Computed values

LC-ωPBE gives a Si dangling bond (backed by three Si) near the interface of HfO2 on Si(001) (0.6 Å into the Si from interface 1, the upper (001) face of Si against HfO2, total charge 0, reaction: Si• + NH3 → Si-NH2 + H) (remark: one path at one site in one model; the bonds that change differ from those named; the released atom ends up bonded, not free; not checked against measurements) an energy of the transition state relative to the neutral dangling bond alone and NH3 in the gas of 1.57 eV.